Simulation summary

With r2SCAN+U, we obtain for GeV₂MoO₁₀ [P4/n] a volume per atom of 12.6 A^3/atom.
Calculations on Cu₆Ca₂Li₄As₄S₁₃ [I-42m] with HSE yield a volume per atom of 21.6 A^3/atom.